At the B2GP-PLYP-D3(BJ)//ωB97X-D3(BJ) level, the gas-phase ion-pair formation e⁻ + GeMe3Cl → GeMe3⁺ + Cl⁻ + e⁻ (remark: not checked against measurements) shows an Eth (thermochemical, 0 K) of 7.22 eV.